Computed values

Calculations on Nb2Zr2C3 in R3m, rhombohedral with HSE06 yield a density of states within about 0.2 eV of the Fermi level of 0.305 states/eV per atom. Calculations on Ta4C in I41/amd (on the lattice of V4C) with HSE03+SOC yield a density of states within about 0.2 eV of the Fermi level of 0.445 states/eV per atom. Calculations on Au3InSb2 in I4/mmm (+5.4% shear strain between [100] and [001]) with PBEsol yield a density of states within about 0.2 eV of the Fermi level of 0.426 states/eV per atom, an energy relative to the unstrained cell of 0.887 meV/atom and a shear stress of 0.229 GPa. Calculations on TiSnS3Se in Pm, monoclinic (at 4 GPa) with rVV10 yield a density of states within about 0.2 eV of the Fermi level of 0.252 states/eV per atom. With r2SCAN, we obtain for BaSrPdGa in R3m, rhombohedral (at 2 GPa) a density of states within about 0.2 eV of the Fermi level of 1.033 states/eV per atom and a mean Fermi velocity of 3.096 10⁵ m/s. Calculations on YCu3P in P4mm, tetragonal with HSE06 yield a density of states within about 0.2 eV of the Fermi level of 0.271 states/eV per atom. With r2SCAN, we obtain for BaLa3Pd in Pm-3m (on the lattice of BaSr3Pd) a density of states within about 0.2 eV of the Fermi level of 2.302 states/eV per atom. With HSE06, we obtain for Ti2Cd in I4/mmm, tetragonal (on the lattice of Ti2Zn) a density of states within about 0.2 eV of the Fermi level of 0.528 states/eV per atom and a mean Fermi velocity of 4.125 10⁵ m/s. Calculations on Nb4C2PS in P-6m2 with PBEsol yield a density of states within about 0.2 eV of the Fermi level of 0.411 states/eV per atom, a shear modulus (Hill average) of 126.5 GPa, a Young's modulus (Hill average) of 320.1 GPa, an elastic constant C11 of 366.9 GPa, an elastic constant C12 of 110.8 GPa and an elastic constant C13 of 184.4 GPa. Calculations on Ti6Al2P in P-62m with PBEsol yield a density of states within about 0.2 eV of the Fermi level of 0.837 states/eV per atom, a shear modulus (Hill average) of 65.95 GPa, a Young's modulus (Hill average) of 169.7 GPa, an elastic constant C11 of 226.0 GPa, an elastic constant C12 of 73.00 GPa and an elastic constant C13 of 111.2 GPa. Calculations on Au2Cu3 in R-3m, rhombohedral with LAK yield a density of states within about 0.2 eV of the Fermi level of 0.272 states/eV per atom. With rev-vdW-DF2, we obtain for Cu7P in Fm-3m, cubic a density of states within about 0.2 eV of the Fermi level of 0.313 states/eV per atom. With PBEsol, we obtain for platinum ditelluride (PtTe2) in Pnnm, orthorhombic a density of states within about 0.2 eV of the Fermi level of 0.611 states/eV per atom. With HSE12s, we obtain for TaMoW6 in Cmmm, orthorhombic a density of states within about 0.2 eV of the Fermi level of 0.310 states/eV per atom. Calculations on La2Ag2SiZn in P3m1, trigonal (on the lattice of La2Ag2SiSn) with r2SCAN yield a density of states within about 0.2 eV of the Fermi level of 0.915 states/eV per atom, a Drude plasma energy (mean over directions) of 3.244 eV, a Drude plasma energy (in the basal plane) of 3.199 eV, a Drude plasma energy (along c) of 3.331 eV, a resistivity times mean free path, ρλ (mean over directions) of 15.98 10⁻¹⁶ Ω m² and a resistivity times mean free path, ρλ (in the basal plane) of 18.17 10⁻¹⁶ Ω m². With PBEsol, we obtain for ordered Si0.5Sn0.5 in R-3m, rhombohedral (-1% uniaxial strain along [0001]) a density of states within about 0.2 eV of the Fermi level of 0.258 states/eV per atom, an energy relative to the unstrained cell of 0.843 meV/atom and a uniaxial stress, positive in tension of -1.016 GPa.